Computed values

Compound	Symmetry	System	Method	Result
Li2SrTaNbO7	I4mm	m/n superlattice, m = 1, n = 1	DFT (PBEsol)	ρ_calc 5.744 g/cc; average nearest-neighbor distance 2.028 Å; a-axis length 3.947 Å; cell length c 18.09 Å; average bond length from Nb to its 6 closest atoms 1.982 Å; average bond length from Ta to its 6 closest atoms 1.982 Å
alpha-cristobalite GaPO4	-	-	DFT (PBE)	harmonic average of the effective mass of holes over crystal directions 3.323 m_e
SnGe3TeSe2S	Pm	m/n superlattice, m = 1, n = 1	rev-vdW-DF2	electron effective mass 0.24 m_e
Bi2Se3	-	two-dimensional crystal, bilayer, 180° twist, Se on top of Se	HSE06 hybrid DFT	calculated minimum direct band gap 1.302 eV
CuI	-	two-dimensional crystal, double layer, 180° relative rotation, I facing a hollow of the other layer	PBE+D3(BJ)	calculated minimum direct band gap 1.863 eV
BiSbSTe2	-	two-dimensional crystal	r2SCAN+rVV10	calculated minimum direct band gap 1.380 eV
ZrTiCr2N4	P4/mmm	m/n superlattice, m = 1, n = 1	DFT (PBE)	volume per atom 10 Å³ per atom
SnZnTe2	-	two-dimensional crystal, bilayer, 180° twist, Te on top of Te	HSEsol	calculated band gap Eg 0.8 eV